| formula | symmetry | theory | remark | result |
|---|---|---|---|---|
| monoclinic KPrGeS$_4$ | P2$_1$, No. 4 | r2SCAN+rVV10 shifted to the HSE06 gap | 4f levels left out | absorption threshold for vertical transitions at α = 1 μm⁻¹ 3.65 eV; calculated absorption onset relative to the band gap 0.35 eV; absorption threshold for vertical transitions at α = 10 μm⁻¹ 4.16 eV; direct-transition absorption coefficient α(589 nm) 0.00 per μm; ideal solar cell efficiency for a 0.5 μm thick absorber with direct absorption only 0.9 % |
| tetragonal RhZnGe | I4/mmm, No. 139 | r2SCAN | - | absorptive part of the interband relative permittivity at 0.5 eV 45; absorptive part of the interband relative permittivity at 0.75 eV 29; absorptive part of the interband relative permittivity at 1 eV 21; absorptive part of the interband relative permittivity at 1.25 eV 19; absorptive part of the interband relative permittivity at 1.5 eV 17; absorptive part of the interband relative permittivity at 2 eV 22 |
| orthorhombic Ba$_4$CaCu$_2$O$_6$(CO$_3$) | Amm2, No. 38 | r2SCAN | Its Cu is formally divalent, but has no moment here. Opposed spins weren't tried, and may lie lower and have a far wider gap, so this state and its values may be false | energy separation between the two highest valence bands 0.03 eV |
| LiUBrF4 | C2/m | r2SCAN+U | - | atomic volume 18.0 A^3/atom |
| VPd2Pt6 | C2/m | r2SCAN | - | unsigned on-site spin magnetic moment (V, w/ SOC) 1.27 μB |
| monoclinic AuIn$_3$Sn | C2/m, No. 12 | r2SCAN | - | resistivity–mean free path product along the worst axis 16.8 ×10⁻¹⁶ Ω m² |
| monoclinic MgIr$_2$Cu | C2/m, No. 12 | r2SCAN | - | second-order elastic constant C$_{44}$ 102 GPa; second-order elastic constant C$_{55}$ 85.2 GPa; second-order elastic constant C$_{66}$ 50.5 GPa; second-order elastic constant C$_{15}$ 23.8 GPa; second-order elastic constant C$_{25}$ 29.0 GPa; second-order elastic constant C$_{35}$ -41.2 GPa |
| tetragonal Y$_{11}$In$_6$Ge$_4$ | I4/mmm, No. 139 | r2SCAN | - | second-order elastic constant C$_{11}$ 136 GPa; second-order elastic constant C$_{12}$ 44.2 GPa; second-order elastic constant C$_{13}$ 35.9 GPa; second-order elastic constant C$_{33}$ 125 GPa; second-order elastic constant C$_{44}$ 41.2 GPa; second-order elastic constant C$_{66}$ 49.6 GPa |